Calculated properties

Formula & Case & Functional & Remark & Result \\
\hline
Zn at the Ru/TiN coincidence phase boundary, (0001) plane of Ru against the Ti-terminated (111) plane of TiN & one solute atom per 1.01 nm², matched at 16:13 surface cells, rotated by 13.9°, TiN strained by 0.3% and 0.3% & RPBE & the same calculation in r2SCAN missed its lab check; an idealized interface, with no sites tried inside the TiN; the conductor would break within itself first & change in ideal work of separation per segregant atom, Rice-Wang thermodynamic model, segregant on the TiN fracture surface (negative if embrittling) -0.50 eV \\
gas-phase reaction e + LuI → Lu⁺ + I + 2e & - & CCSD(T)//ωB97X-D3(BJ) & not checked against measurements; includes a large, rough spin-orbit shift & reaction threshold energy from thermochemistry at 0 K 9.21 eV \\
gas-phase dissociative electron attachment e⁻ + SiHMe(OEt) → SiH(OEt) + CH3⁻ & - & CCSD(T)//ωB97X-D3(BJ) & not checked against measurements & reaction threshold energy from thermochemistry at 0 K 2.14 eV \\
diffusion of the Si vacancy along the (101) twin boundary in C54 TiSi2 & with a the shortest axis and c the longest & r²SCAN & not checked against measurements & energy barrier to migration along [010] 1.54 eV; energy barrier to migration along [1̄01] 0.78 eV; excess migration barrier over bulk for the easiest direction 0.39 eV; migration barrier in the easiest direction minus the bulk's, plus the segregation energy -1.03 eV \\
clean CoSi₂(111) with the surface stacking sequence Si/Co/Si & O atom (bonded to C, and to Si of the surface) of intact adsorbed Mo(CO)6, coverage 0.91 per nm² & RPBE ΔSCF on r2SCAN+rVV10 geometries & not checked against measurements; at best metastable, as a reacted form is lower & core-level shift (CLS) of O 1s, after addition of the surface's pre-adsorption work function, with respect to O bound to C in the free hexacarbonylmolybdenum(0) molecule -2.54 eV \\
gaseous FeCp(SiH3)(CO) & name: carbonyl(cyclopentadienyl)(silyl)iron & ωB97X-D3(BJ) & - & ZPE 3.231 eV \\
bare α-Al2O3(0001) & ordered monolayer of the thiol C12H23F3S (R-SH → RS* + H*, R = 12,12,12-trifluorododecyl, H* on a surface anion), 3.41 molecules per nm², 2 per cell & BEEF-vdW on rev-vdW-DF2 geometries & this kind of calculation missed its lab check; such changes were mostly too negative & ΔΦ (vacuum level shift, no band bending) 2.41 eV \\
gas-phase dissociation Ge(OH)(hfac)⁺ → Ge(OH)⁺ + hfac & hfac: hexafluoroacetylacetonato & ωB97M-V//ωB97X-D3(BJ) & not checked against measurements & energy of dissociation at 0 K 1.84 eV \\